Calculated properties

Sr3PbBr6Cl2 (C2/m)
functional: r²SCAN+rVV10
electron band mass: 0.96 mₑ

Mn₃Na₂Br₈ (R3̄m)
functional: r²SCAN+U+rVV10
electron band mass: 2.10 mₑ

BeN₄H₁₂Cl₂ (Pna2₁)
functional: r²SCAN+rVV10
electron band mass: 0.46 mₑ

C₄H₃BF₂LiNO₄ (Pnma)
functional: r²SCAN+rVV10
electron band mass: 19.00 mₑ

C₁₂H₁₄N₂O₂S₂ (P1̄)
functional: r²SCAN+rVV10
electron band mass: 13.00 mₑ

Cu₃KSe₂ (C2/m)
functional: DFT (r2SCAN)
electron band mass: 0.22 mₑ

MnCs₄As₂Cl₁₂ (R3̄m)
functional: r²SCAN+U+rVV10
electron band mass: 0.71 mₑ

C₈H₆Br₂O₂ (P2₁/c)
functional: r²SCAN+rVV10
electron band mass: 1.90 mₑ

RbNaIrCl6 (P312)
functional: r²SCAN+rVV10
electron band mass: 14.00 mₑ

Al₂ZnGeN₄ (I4̄2m)
functional: DFT (r2SCAN)
electron band mass: 0.28 mₑ

Mg₂SiTe₄ (I4̄2m)
functional: r²SCAN+rVV10
electron band mass: 0.67 mₑ

C₁₃H₁₁NO (P1̄)
functional: r²SCAN+rVV10
electron band mass: 8.70 mₑ

CrIn₃O₆ (R3̄)
functional: r²SCAN+U
electron band mass: 0.29 mₑ

C₈H₁₅ClFNO₄ (P1̄)
functional: r²SCAN+rVV10
electron band mass: 16.00 mₑ

RbCsP₃ (Fmmm)
functional: r²SCAN+rVV10
electron band mass: 0.68 mₑ

Eu₂SiO₃Cl₂ (I4/m)
functional: DFT (r2SCAN)
electron band mass: 0.53 mₑ